Computed values

1. GaF3(01-12) surface at a six-coordinate site, reaction Ga* + 3 F* + Ga(NMe2)3(g) → Ga vacancy + GaF2(NMe2)(g) + GaF(NMe2)2(g) at a top Ga atom (originally bonded to 6 F), in-plane supercell area: 2.01 nm2: rev-vdW-DF2//r2SCAN+rVV10 (remark: r2SCAN+rVV10 missed its lab check on which materials etch) overall reaction energy per atom removed 3.12 eV
2. five-coordinate site of ScF3(100), reaction Sc* + 3 F* + 2 CH3SH(g) → Sc vacancy + ScF(SCH3)2(g) + 2 HF(g) at a top Sc atom (originally bonded to 5 F), in-plane supercell area: 1.62 nm2: rev-vdW-DF2//r2SCAN+rVV10 (remark: r2SCAN+rVV10 missed its lab check on which materials etch; includes a rearrangement of the surface; the vacancy's form may be peculiar to r2SCAN+rVV10) overall reaction energy per atom removed 6.90 eV
3. LiF in its bulk form (Fm-3m), etch reaction LiF(s) + NH3(g) → Li(NH2)(g) + HF(g): r2SCAN+rVV10 overall reaction energy per atom removed 4.67 eV
4. (111) BaF2 surface, reaction Ba* + 2 F* + HNMe2(g) → Ba vacancy + BaF(NMe2)(g) + HF(g) at a top Ba atom (originally bonded to 7 F), in-plane supercell area: 1.48 nm2: RPBE//r2SCAN+rVV10 (remark: r2SCAN+rVV10 missed its lab check on which materials etch) overall reaction energy per atom removed 6.00 eV
5. fluorinated m-ZrO2(-111) with 18.0 F/nm², reaction Zr* + 4 F* + 4 HI(g) → Zr vacancy + ZrI4(g) + 4 HF(g) at a top Zr atom (originally bonded to 6 F; already out on the surface, 6.4 Å from its lattice site), 1.33 nm² supercell with the surface rebuilt: HSE06-D3(BJ)//r2SCAN+rVV10 (remark: r2SCAN+rVV10 missed its lab check on which materials etch; the surface has many rebuilt forms, and lower ones may exist; the surface is metastable, as it has a lower form) overall reaction energy per atom removed 3.20 eV
6. bulk CuCl2 (C2/m), etch reaction CuCl2(s) + 2 H2O(g) → Cu(OH)2(g) + 2 HCl(g): rev-vdW-DF2//r2SCAN+rVV10 (remark: only r2SCAN+rVV10 has a lab check's verdict; a structure isn't fully relaxed) overall reaction energy per atom removed 3.01 eV
7. amorphous-phase ZrF4, reaction Zr* + 4 F* + NH3(g) → Zr vacancy + ZrF4(NH3)(g) at a top Zr atom (originally bonded to 6 F), in-plane supercell area: 1.39 nm2: rev-vdW-DF2//r2SCAN+rVV10 (remark: not checked against measurements; one site of one small amorphous model) overall reaction energy per atom removed 1.46 eV
8. AlF3 in its bulk form (R-3c), etch reaction AlF3(s) + CH3COOH(g) → AlF2(CH3COO)(g) + HF(g): RPBE//r2SCAN+rVV10 (remark: only r2SCAN+rVV10 has a lab check's verdict) overall reaction energy per atom removed 1.50 eV
9. fluorinated MgO(111), with 13.1 F per nm², reaction Mg* + 2 F* + 2 CH4(g) → Mg vacancy + Mg(CH3)2(g) + 2 HF(g) at a top Mg atom (originally bonded to 3 O and 3 F), in-plane supercell area: 1.22 nm2: r2SCAN+rVV10 (remark: this method missed its lab check on which materials etch) overall reaction energy per atom removed 11.42 eV
10. SnF4(001), reaction Sn* + 4 F* + 2 H2(g) → Sn vacancy + SnH2F2(g) + 2 HF(g) at a top Sn atom (originally bonded to 6 F), 1.65 nm² cell: RPBE//r2SCAN+rVV10 (remark: r2SCAN+rVV10 missed its lab check on which materials etch) overall reaction energy per atom removed 1.83 eV
11. β-ZrF4(100) with one additional formula unit of ZrF4, reaction Zr* + 4 F* + 2 CO(g) → ZrF4(CO)2(g) at the added Zr atom (originally bonded to 6 F), in-plane supercell area: 1.54 nm2: r2SCAN+rVV10 (remark: not checked against measurements) overall reaction energy per atom removed 1.41 eV
12. LaCl3 in its bulk form (P63/m), etch reaction LaCl3(s) + Hdmae(g) → LaCl2(dmae)(g) + HCl(g) (dmae = 2-dimethylaminoethoxide): HSE06-D3(BJ)//r2SCAN+rVV10 (remark: only r2SCAN+rVV10 has a lab check's verdict) overall reaction energy per atom removed 3.35 eV